Computed values

Within TASK, C_i point defect near the interface of a-Al$_2$O$_3$ on a-InGaZn$_4$O$_7$ (1.3 Å into the amorphous Al2O3 from interface 2, bonded to 2 O + 1 Zn at charge +2, bonded to 1 Al + 1 In + 2 O at charge 0) (remark: one site in one model; one charge is only metastable; includes a wider rearrangement of the stack; not converged with the cell's size; its depth differs with its charge; the same calculation in HSE06 missed its lab check) is found to have an ε(+2/+1) − E$_{VBM}$, a-InGaZn$_4$O$_7$ of 2.54 eV. nitrogen substituting for oxygen near the interface of amorphous HfO$_2$ on amorphous InGaZn$_4$O$_7$ (at a depth of 0.7 Å in amorphous HfO$_2$ from interface 2, 3-fold coordinated by Hf) was studied in TASK (remark: one site in one model; a metastable level in HSE06; the same calculation in HSE06 missed its lab check), where its ε(0/-1) − E$_{VBM}$, a-InGaZn$_4$O$_7$ equals 1.05 eV.